Ti45W30N25 (amorphous), generated by the melt-quench method, ionic motion neglected by LDA + Kubo-Greenwood on PBEsol geometries (remark: the same calculation in r2SCAN missed its lab check on glasses; its elements have begun to separate, so it may depend on the cell's size; a learned potential made the glass) => residual electrical resistivity ρ_res 169 μΩ cm